Calculated properties

* monoclinic barium bismuth oxide (C2/m): HSEsol ΔEf -1.87 eV/atom
* Li₁₅Al₂N₂ (P3m1): DFT-PBEsol ΔEf -0.29 eV/atom
* SrIr₂CdBi₂ (P-4m2): DFT-r2SCAN ΔEf -0.06 eV/atom
* Li₃B₂C₆ (P6/mmm): DFT-r2SCAN ΔEf -0.25 eV/atom
* FePt2TaO8 (Immm), (100) surface: r2SCAN+U E_vac − E_VBM 6.52 eV
* YZr5N4 (C2/m), (201) surface: DFT-r2SCAN workfunction 3.79 eV
* Ti₂WReN₄ (P-6m2): DFT-r2SCAN magnetic moment 0.00 μ_B/atom
* InGe₂Te₄ (R-3m): r2SCAN, from the Fermi surface r2SCAN mean plasma frequency ωp 3.54 eV
* Lu₃Au₃Bi₄ (I-43d): DFT-r2SCAN shear elastic modulus 34 GPa, Young modulus 90 GPa
* In4AlN5 (Cmc21), (530) surface: r2SCAN+rVV10 surface energy γ 1.85 J/m^2
* KTa2RuTe3 (P21/m): vdW-DF3-opt2 ρ 7.96 g/cc, E_compound − E_competing phases 4 meV per atom, DOS at EF 0.33 per eV per atom
* Ca₂(O₂)Cl₂ (P-3m1): BSE on r2SCAN O K-edge XLD 15.78 Mb, energy of the first O K-edge peak below the conduction band minimum (BSE) 5.3 eV
* AlGeO₃ (P-31m): DFT-HSE06 atomic volume 11.6 Å3/atom
* CaLu2O4 (Pnma), gap: own, wavelength: 589, thickness: 500: r2SCAN with independent particles and r2SCAN's gap, where absorption reaches 1 per μm (remark: 0.64 eV above the gap) photon energy at which the absorption coefficient reaches 1 μm⁻¹ 4.67 eV
* Ag₃Ga₂Al₄ (P-3m1), spin-orbit: if heavy: anisotropic Eliashberg theory in r2SCAN Tc (anisotropic Eliashberg, r2SCAN, any SOC correction included) 0.7 K
* ZnBeSi₂N₄ (I-4): DFT-r2SCAN shear elastic modulus 151 GPa, Young modulus 370 GPa
* Mg₂ZnN₂ (I4/mmm): r2SCANh static k value 11.9
* Ca9MnO8(AsO4)2 (R-3m): r2SCAN+U+rVV10 computed Eg (direct) 3.37 eV
* TaPd₂Pt(116) surface (I4/mmm): DFT-r2SCAN workfunction 4.54 eV
* NaLiCa₄Sb₂O₂ (P-4m2): r2SCAN+rVV10 ΔEf -1.85 eV/atom
* α-titanium nitride iodide (Pmmn): rev-vdW-DF2 ΔEf -1.26 eV/atom
* CuZn₂GaSe₄ (P-42m): DFT-r2SCAN computed bandgap 0.74 eV
* Ca2GeSe3 (Cm): r2SCAN+rVV10 ΔEf -1.58 eV/atom
* MnAl₂GeO₆ (R3): r2SCAN+U atomic volume 9.3 Å3/atom
* Be6SiO8 (P-42m), temperature: 300: Boltzmann equation in the hybrid HSE06 average κL at 300 K (HSE06, BTE) 103.99 W m⁻¹ K⁻¹, lattice thermal conductivity along the least conductive direction at 300 K (BTE, HSE06) 101.59 W m⁻¹ K⁻¹, max/min LTC anisotropy at 300 K (DFT-HSE06 + BTE) 1.07, HSE06-BTE average phonon linewidth normalized by frequency at 300 K 0.25 %, off-diagonal fraction κOD/κL at 300 K from phonon Boltzmann transport at the HSE06 level 0.44 %
* Nb₂Ge (Cmce): DFT-r2SCAN bulk modulus B 179 GPa
* BC2P (Pna21): DFT-r2SCAN computed Eg (direct) 2.52 eV
* W₃B₄ (Immm): DFT-r2SCAN shear elastic modulus 184 GPa, Young modulus 470 GPa
* Zn₂Ge₃O₈ (P4₃32): r2SCAN, Reuss's bound at 300 K Reuss bulk modulus KR at 300 K (r2SCAN) 158.1 GPa
* B1 titanium monocarbide: DFT-r2SCAN computed bandgap 0.00 eV
* Mg₃As₂I₁₂ (P622): r2SCAN with independent particles and HSE06's gap, at long wavelengths independent-particle birefringence Δn in the long-wavelength limit 0.023, independent-particle refractive index in the long-wavelength limit 1.82
* MgGe3Se4 (R3m): r2SCAN+rVV10 ρ 5.26 g/cc, E_compound − E_competing phases 63 meV per atom, atomisation energy per atom 3.59 eV/atom